Si [Fd-3m], periodically ordered alloy containing 1 Sb_Si per 16 Si lattice sites, neutral Si15Sb cell of symmetry F-43m, in tension along [111], other stresses relaxed | DFT-r2SCAN | tensile Cauchy stress σ at a strain of 1%: 1.41 GPa | tensile Cauchy stress σ at a strain of 2.5%: 3.55 GPa | tensile Cauchy stress σ at a strain of 5%: 7.14 GPa | tensile Cauchy stress σ at a strain of 7.5%: 10.8 GPa | tensile Cauchy stress σ at a strain of 10%: 13.9 GPa | tensile Cauchy stress σ at a strain of 12.5%: 15.8 GPa
AlN [P63mc], periodically ordered alloy containing 1 Y_Al per 6 Al lattice sites, wurtzite structure, neutral Al5YN6 cell of symmetry P31m, in tension along [0001], other stresses relaxed | DFT-PBEsol | tensile Cauchy stress σ at a strain of 1%: 2.52 GPa | tensile Cauchy stress σ at a strain of 2.5%: 6.40 GPa | tensile Cauchy stress σ at a strain of 5%: 12.9 GPa | tensile Cauchy stress σ at a strain of 7.5%: 19.1 GPa | tensile Cauchy stress σ at a strain of 10%: 24.7 GPa | tensile Cauchy stress σ at a strain of 12.5%: 29.5 GPa